Calculated properties

Crystal  System  Theory  Remark  Stable charge with the Fermi level at the VBM of β-Ga2O3 [e]  Preferred charge state for Fermi level at CBM (β-Ga2O3) [e]
S-decorated V_O near the interface between amorphous Al2O3 and the (-201) face of β-Ga2O3  β-Ga2O3, 1.1 Å from interface 1  r²SCAN  one site in one model; shallow levels aren't counted  2  0.00